Formula	Symmetry	Case	observed	Method	Remark	Result
WZ aluminum arsenide	-	-	AlAs (zincblende, F-43m): electron mass 0.35 m_e (300 K)	DFT (LDA)	-	me* 0.29 m_e
RuPt5Pd4	P4/mmm	-	-	hybrid DFT (HSE06)	-	density of states within about 0.2 eV of the Fermi energy 1.144 states/eV per atom
Y8As4PSe3	R-3m	neutral arsenic self-interstitial (As_i), 32-atom host supercell	-	optPBE-vdW	-	density of states within about 0.4 eV of the Fermi energy 0.279 states/eV per atom
ZnInPS	R3m	-	-	DFT (r2SCAN)	-	hole effective mass (harmonic mean over directions) 0.251 m_e
WSTe	Cm	neutral S vacancy (site 3 of 4), 24-atom cell	-	r2SCAN+rVV10	-	theoretical width of the largest electronic gap close to EF 0.372 eV; theoretical HOMO-LUMO gap 0.372 eV
Pd5SnP	P4/mmm	indium incorporated on the tin sublattice (InSn), 1/4 substitution	-	optB88-vdW	-	density of states within about 0.4 eV of the Fermi energy 0.360 states/eV per atom
Sr2ScRuO6	R-3	fluorine incorporated on the oxygen sublattice (FO), 1/18 substitution	-	DFT (r2SCAN)	not the ground state	cell parameter a 5.661 angstrom; c-axis length 13.80 angstrom; average bond length at the dopant site (2 nearest neighbors) 2.155 angstrom; volumetric strain based on volume per atom 0.551 %
Cu4As	I4/m	-	-	BEEF-vdW	doubtful: it includes the strain energy of another functional's geometry	formation energy 0.08 eV per atom
Sn3O4	P21/c	sheet, 1 layer	-	HSEsol	-	theoretical minimum direct energy gap 3.662 eV
B6P2AsSb3	P3m1	neutral antimony vacancy defect (VSb) (site 2 of 3), 48-atom host supercell	-	DFT (r2SCAN)	-	M_tot per cell 1 μB; max. atomic spin moment ms 0.380 μB
Sc3Au2Cu	P4/mmm	(110) face, 11.7 Å thin film	-	BLYP	-	work function Φ 2.75 eV
AlB2-type magnesium diboride	-	ruthenium incorporated on the magnesium sublattice (RuMg), 1/18 substitution	-	DFT (PBEsol)	-	ΔE_sub -0.61 eV
Hf3TiN4	Cmmm	neutral nitrogen vacancy defect (VN) (next to 4 Hf and 2 Ti), 32-atom host supercell	-	DFT (r2SCAN)	-	density of states within about 0.4 eV of the Fermi energy 0.360 states/eV per atom
Mg3In	P63/mmc	-	-	DFT (r2SCAN)	-	cell parameter a 6.264 angstrom; c-axis length 5.234 angstrom
La3Pt2Cu2Ge4	Immm	neutral lanthanum self-interstitial (La_i), 33-atom host supercell	-	EV93	-	density of states within about 0.4 eV of the Fermi energy 0.531 states/eV per atom
Li4OsH6	R-3c	neutral osmium vacancy defect (VOs), supercell size: 44 atoms, reference: pure elements	-	DFT (PBEsol)	-	E_form 5.58 eV
Ba2Au6Ge3	P-62m	-	-	DFT (PBEsol)	-	elastic stiffness coefficient c33 95.88 GPa; elastic stiffness coefficient c44 1.74 GPa; Poisson's ratio from the Hill-averaged bulk and shear moduli 0.428
AgAlO2	Pna21	(100) surface, 5.3 Å film	-	DFT (r2SCAN)	-	surface energy per unit area 0.76 J/m2
Mg3Y2Cu	R-3m	neutral yttrium vacancy defect (VY), supercell size: 24 atoms, reference: pure elements	-	LDA+SOC	doubtful: it includes the strain energy of another functional's geometry	E_form 1.70 eV
In2Ga3Al2P7	R3m	-	-	PET-OMat-S (machine-learned potential)	-	bulk modulus B 72 GPa
Fe3GaSn2	P6/mmm	neutral tin on the gallium site (SnGa), supercell size: 36 atoms, reference: pure elements	-	DFT (LDA)	doubtful: it includes the strain energy of another functional's geometry	E_form -0.21 eV
Pd5HgP	P4/mmm	zinc incorporated on the mercury sublattice (ZnHg), 1/4 substitution	-	DFT (PBEsol)	-	ΔE_sub -0.56 eV
Mg2Ni3Si	R-3m	neutral nickel on the silicon site (NiSi), supercell size: 24 atoms, reference: pure elements	-	DFT (r2SCAN)	-	E_form 1.93 eV
Cd4SnSe5	C2/m	-	-	DFT (r2SCAN)	-	density of states within about 0.4 eV of the Fermi energy 0.096 states/eV per atom